Computed values

Q: What does DFT-r2SCAN give for As2O2Sr2Zn3 (I4/mmm, #139)?
A: The K_0 is 75 GPa.

Q: What does DFT-r2SCAN give for TlICl4 (Fddd)?
A: The ρ is 3.95 g cm⁻³ and the cohesive energy (E_coh) is 2.03 eV/atom.